We ran CHGNet 0.3.0 (machine-learned potential) on AlB2-type HfB2 [P6/mmm] (+2% uniaxial strain along [0001]) (remark: without LO-TO splitting) and found that its ω_max(Γ) is 701 1/cm.

We ran PET-OMat-S (machine-learned potential) on gallium orthoniobate [Pnc2, orthorhombic] (remark: without LO-TO splitting) and found that its ω_max(Γ) is 809 1/cm.